## double perovskite Ba₂MgUO₆, (110) face, half a plane of O termination above Ba₂MgUO₂, from the bulk band edges
DFT-r2SCAN results
E_vac − E_CBM: 3.94 eV